the transition state for diffusion of N into the Al/Ni-terminated NiAl(110) surface, 1.4 N atoms/nm², between its most stable site up to 2.15 Å deep and that 2.15 to 4.3 Å deep; rev-vdW-DF2; lower transverse-mode frequency of nitrogen in the rigid-lattice approximation 546 cm⁻¹; higher frequency of the two N modes orthogonal to the reaction coordinate in a rigid host 649 cm⁻¹
amorphous ternary oxide containing indium and gallium in a mole ratio of 1 to 1, In atom (bonded to 5 O; 3.71 Å from the defect) at an O vacancy (charge +2; the missing O was bonded to 2 In and 1 Ga; nearest metals In at 2.2 Å, In at 2.4 Å, Ga at 2.8 Å, Ga at 3.1 Å and Ga at 3.4 Å); LAK on r²SCAN geometries (remark: such values missed their lab check, which had only other elements; a learned potential made the glass; includes a lasting rearrangement of the glass); C_Q(¹¹⁵In) -181 MHz
zinc-blende InP (F-43m), Ge on P's site, charge -1, no free-carrier scattering, 1e20 defects/cm³; HSE06 (partly with r²SCAN force constants) + T-matrix and Boltzmann transport (remark: the same calculation in r2SCAN missed its lab check on dopants that give free carriers); average defect scattering rate of 0.5 THz phonons from mass contrast alone 0.0061 ns⁻¹; average defect scattering rate of 1 THz phonons from mass contrast alone 0.13 ns⁻¹; average defect scattering rate of 1.5 THz phonons from mass contrast alone 1.3 ns⁻¹; average defect scattering rate of 2 THz phonons from mass contrast alone 5.6 ns⁻¹; average defect scattering rate of 3 THz phonons from mass contrast alone 2.5 ns⁻¹
Ga2S3 (monolayer, structure type α-In2Se3), at -4% biaxial strain, in a form that is polar, but stacked as AbBaC, on the polar form's lattice; DFT (LDA) (remark: not checked against measurements); ΔE relative to the polar phase 17.17 meV per 5-atom cell
hydroxylated monoclinic ZrO2(-111), with 4.5 bridging OH per nm², reaction aniline → NHPh* + H* (by N-H scission), 1.33 nm² cell; HSE06-D3(BJ)//r²SCAN+rVV10 (remark: r2SCAN+rVV10 missed its lab check on barriers); ETS − E(separated reactants) -0.90 eV
amorphous ternary oxide containing indium and zinc in a mole ratio of 1 to 1, O atom (bonded to 2 In and 2 Zn; to 2 In and 1 Zn without the defect; 3.82 Å from the defect) at interstitial H (charge -1; as a hydroxyl; nearest metals In at 2.7 Å, In at 2.7 Å, In at 2.9 Å, In at 3.1 Å and Zn at 3.1 Å); DFT-r2SCAN (remark: not checked against measurements; a learned potential made the glass; it may ionize in a larger cell; metals trap two of the electrons, and in HSE06 such forms are almost never as stable as charge +1; includes a lasting rearrangement of the glass; without the cell's charged background, about 0.2 eV higher per unit of positive charge; with the core hole its sign may differ); initial-state contribution to the O 1s binding energy shift from the average over O atoms in the defect-free film -0.20 eV; initial-state contribution to the O 1s binding energy shift, referenced to the same atom with no defect present 0.03 eV
the gas-phase dissociative electron attachment e⁻ + NbF5 → NbF4⁻ + F; PBE0-D3(BJ)//ωB97X-D3(BJ) (remark: not checked against measurements); thermodynamic energy threshold E_thr at 0 K 3.81 eV
aqueous cleavage of the Si-O bond of Si(OH)-O at a bridgehead of the cage Si(OSiH2O)3SiH (a cluster model of SiO2) by HF with H3O⁺, associative mechanism, not the lowest pathway located, 3 additional explicit waters, preformed etchant complex at 1 mol/L; r²SCAN-D4/SMD//B3LYP-D4 (remark: this method missed its lab check); Gibbs free energy barrier at 25 °C (largest rise from the reactants or any preceding minimum) 74.8 kJ/mol
the reaction TaCp2* → Ta(Cp)* + (Cp)* on Si-terminated TaSi2(10-12); rev-vdW-DF2 (remark: this method puts whole depositions too far uphill); energy change of the surface reaction, each species adsorbed on its own -1.14 eV
H-covered Si(110) with one H adsorbed on each first-layer Si atom, recoil ejection of SiH from the surface, center-of-mass impulse on SiH along the outward normal, with its Si atom 1.22 Å below the highest atom and 3 Si-Si bonds to the substrate, cell area 1.25 nm², T = 0 K; r²SCAN molecular dynamics (remark: this method missed its lab check on differences between elements' cohesive energies); minimum recoil energy for ejection 10.3 eV; recoil-threshold to frozen-atom-removal energy ratio 1.40
gaseous SiF4(py), name: tetrafluoro(pyridine)silicon; ωB97X-D3(BJ); widest F–Si–N angle 179 deg
tetragonal (P42/nmc) Hf0.5Zr0.5O2 with Ge on 6.25% of the cation sites and Ti on 6.25% of the cation sites, stress-free, one quasi-random Hf14Zr14Ge2Ti2O64 cell; r²SCAN+rVV10; average volume per cation 33.09 Å3
dissociation of [Cr(H2O)6]³⁺ into [Cr(OH)(H2O)5]²⁺ and H⁺ in water; ωB97M-V/SMD//B3LYP-D4 with 12 explicit outer waters (remark: this method missed its lab check; the method's mean absolute error on like measurements is 1.6 log units); pKa (25 °C) 2.0; standard Gibbs free energy of reaction at 25 °C 11.7 kJ/mol
one In atom on free-standing monolayer 1H-MoSe2 with a vacancy of one Mo and all its six Se neighbours; RPBE on r²SCAN+rVV10 geometries (remark: the same calculation in r2SCAN+rVV10 missed its lab check; the empty opening is metastable); maximum binding energy over all sites, relative to the free atom (positive = bound) 4.80 eV; lowest-energy-site energy with respect to an adatom on the pristine monolayer -4.32 eV
the gas-phase ion-pair formation e⁻ + Si(CF3)Cl2 → Si(CF3)Cl⁺ + Cl⁻ + e⁻; CCSD(T)//ωB97X-D3(BJ) (remark: not checked against measurements); thermodynamic energy threshold E_thr at 0 K 9.26 eV
dangling bond on an N atom bonded to two Si, near the Si3N4–Si(001) interface, within non-crystalline Si3N4, 4.1 Å from interface no. 2; DFT-r2SCAN (remark: one site in one model; shallow levels aren't counted); most stable charge state over the full Si bandgap -1 e